DFT results

[hybrid DFT (HSE06)] cubic gallium(III) phosphide, Pd on the Ga site (PdGa), charge 0, spin 3/2, about Td symmetry, nucleus: P with 4 Ga at 2.36 to 2.37 Å, 5.94 Å from the atom with the most spin, mean of 12 alike (remark: the ground state is unsure; the isotropic part lacks core polarization): isotropic ³¹P hyperfine coupling a = 14.3 MHz, axial ³¹P hyperfine coupling b (A∥ = a + 2b) = 3.94 MHz